* rhombohedral AlF3, C at the F position (C_{F}): DFT (r2SCAN) Bader charge of the C atom in charge state +3 1.34 e, Bader charge of the C atom in charge state +2 0.58 e, Bader charge of the C atom in charge state +1 -0.14 e, Bader charge of the C atom in charge state 0 -0.80 e, Bader charge of the C atom in charge state -1 -1.51 e, Bader charge of the C atom in charge state -2 -2.24 e
* alpha-Si3N4, interstitial Ta (Ta_{i}): r2SCAN with HSE06 band edges (remark: a lower state may be missing; spin-orbit coupling matters here, and is left out; less sure for a partly filled d or f shell; a charge may not be stable; an unsure finite-size correction; the carriers may be the host's own; the host's gap may be too narrow) trap level Et − Ev (+4/+3) 0.03 eV, trap depth Ec − Et (+4/+3) 6.10 eV
* a-Al2O3 slab with 7.2 surface OH per nm², reaction O-[C3H9Si]* + Mo(NMe2)4 → O-Mo(NMe2)3* + [C3H9Si]NMe2 (Mo(NMe2)4 = tetrakis(dimethylamido)molybdenum) at a full inhibitor layer of (dimethylamino)trimethylsilane (bound by SiMe3(NMe2) + H* → SiC3H9* + C2H7N; 2.7 per nm²), in-plane cell area 1.11 nm², pressure of the gas 10 Pa: transition-state theory on HSE06-D3(BJ)//r2SCAN+rVV10 (remark: not checked against measurements; one patch of a glass that a learned potential made; the slab has a lower form; with estimated vibrations) log10 of the site-normalized net reaction rate in s⁻¹ at 150 °C, with competing channels neglected -27.2, log10 of the site-normalized net reaction rate in s⁻¹ at 250 °C, with competing channels neglected -23.1, log10 of the site-normalized net reaction rate in s⁻¹ at 350 °C, with competing channels neglected -20.2
* free-standing (110) slab of polar orthorhombic (Pca21) ZrO2 with 8 cation layers, polarization along c, H2O adsorbed on both sides, 1 per side per 37 Å² surface cell: PBEsol on r2SCAN+rVV10 geometries (remark: not checked against measurements) ΔE vs. bulk m-phase (P21/c) and free H2O at 0 K 254.6 meV per cation, energy of the parent bulk crystal relative to the bulk monoclinic (P21/c) phase 52.3 meV per cation
* clean Si(111)-2×2 with adatoms, band of the symmetric Ge-H stretch of GeH3 bonded to Si (one mode per cell) at the reacting site after the step GeH4(g) → GeH3* + H* (at an adatom and the nearest rest atom (bare Si and bare Si)), 1.5 nm² cell: DFT-PBEsol (remark: the product may have lower forms) vibrational frequency in the harmonic approximation 2058 cm-1
* AlSb (F-43m), C on Sb's site, in the growth that favours it most, with chemical potentials relative to the elements of 0 eV for C and -0.09 eV for Sb: r2SCAN+rVV10 with HSE06 band edges (remark: the defect may not keep this charge in a larger cell; not checked against measurements) formation energy at the VBM for charge state -2 4.57 eV
* bare W(110) slab, bis(cyclopentadienyl)dimethylhafnium adsorbed, slab cell with a surface area of 1.13 nm²: r2SCAN+rVV10 (remark: the adsorbed molecule has a nearly broken bond) change in the cell's dipole moment on adsorption (positive if its positive end points outward) 1.03 e Å, adsorption-induced work function change -1.66 eV, vibrational zero-point term in the adsorption energy -0.13 eV, harmonic ΔS of adsorption at 250 °C and 1 bar -255 J/(mol K)
* gas-phase Bi–O bond cleavage in BiO⁻ yielding Bi⁻ + O: ωB97M-V//ωB97X-D3(BJ) (remark: not checked against measurements) E_diss at 0 K 3.66 eV